crystal; space group; case; theory; remark; result
orthorhombic nickel monogermanide; Pnma; dilute As impurity; r2SCAN meta-GGA; "it replaces Ge; with a chemical potential of -0.23 eV for the replaced atom"; heat of solution from its element -0.18 eV
ZnSnF6 (zinc hexafluorostannate); R-3; Zn self-interstitial (Zn_i); r2SCAN with HSE06 band edges; further charges may be stable; emission width at 300 K (hole capture at charge 0) 0.72 eV
ε-Cu3Sn; Pmmn; (010) surface, ending in half a plane of Cu over CuSn; r2SCAN meta-GGA; -; surface energy 1.09 J/m2
In8Ba8O19; Cm; O vacancy (VO), Wyckoff site 4b, x = 0.22, y = 0.11, z = 0.26; r2SCAN with HSE06 band edges; "further charges may be stable; Its formation energy is below zero at every Fermi level, so either the crystal takes up this defect in bulk, or a competing phase that would limit it isn't listed"; "unpaired electrons (charge +2) 0.00; unpaired electrons (charge +1) 1; unpaired electrons (charge 0) 0.00; unpaired electrons (charge -2) 0.00"
Zn2CdTe3; Cc; Zn self-interstitial (Zn_i); r2SCAN+rVV10 with HSE06 band edges; -; "transition level above valence band (+2/+1) 1.26 eV; transition level below conduction band (+2/+1) 0.75 eV; transition level above valence band (+1/0) 1.42 eV; transition level below conduction band (+1/0) 0.59 eV"
CaAlSiO4F; C2/c; Co on Al's site; DD-RSH-CAM; further charges may be stable; "transition level above valence band (+1/0) 0.91 eV; transition level below conduction band (+1/0) 8.71 eV; transition level above valence band (0/-1) 2.42 eV; transition level below conduction band (0/-1) 7.20 eV; transition level above valence band (-1/-2) 9.57 eV; transition level below conduction band (-1/-2) 0.05 eV"
Zr8Si (100) surface; I4/mmm; outermost layer Zr, subsurface 2 Zr; r2SCAN meta-GGA; -; surface energy 1.74 J/m2
Pt3In7; Im-3m; neutral Pt vacancy, Pt-rich; r2SCAN meta-GGA; -; formation energy 2.16 eV
CuAu-I AlInAs2 (112) surface; -; outermost layer As, subsurface InAl, from the bulk band edges; HSE06 hybrid DFT; -; ionization energy 5.41 eV
beta-Si3N4; P63/m; Mg on Si's site next to Mg on Si's site; r2SCAN meta-GGA; Mg_Si–Mg_Si(-4) may not be converged; binding energy (positive if they attract) (Mg_Si(-2) + Mg_Si(-2) → Mg_Si–Mg_Si(-4)) -2.44 eV
AuGeAs; C2; Au vacancy (VAu); r2SCAN with HSE06 band edges; -; "transition level above valence band (0/-1) 0.00 eV; transition level below conduction band (0/-1) 0.45 eV"
Bi3SbTe6; R-3m; substitutional O impurity at the Te site (OTe), Wyckoff 6c, x = 0, y = 0, z = 0.21, in the chemical potential limit that most favors the defect; r2SCAN+rVV10 with HSE06 band edges; -; "formation energy with Fermi level at valence band top (charge 0) 1.48 eV; formation energy with Fermi level at valence band top (charge -1) 2.38 eV; formation energy with Fermi level at valence band top (charge -2) 3.32 eV"
Ag4Ca3Ge4 (114) surface; Immm; outermost layer Ag, subsurface Ge; r2SCAN meta-GGA; -; surface energy 0.84 J/m2
(Ba0.25Sr0.75)2CuO3; Immm; random-alloy phase; r2SCAN meta-GGA; -; "mean nearest neighbour distances (Ba–O) 2.70 Å; mean nearest neighbour distances (Sr–O) 2.62 Å"
In2ZnAg2S5; Cm; Ag vacancy (VAg), 2a site at (0.21, 0, 0.21); r2SCAN with HSE06 band edges; -; "transition level above valence band (0/-1) 0.11 eV; transition level below conduction band (0/-1) 1.13 eV"
perovskite strontium tantalum oxynitride (100) surface; -; outermost layer O, subsurface SrTaN; r2SCAN meta-GGA; -; surface energy 1.27 J/m2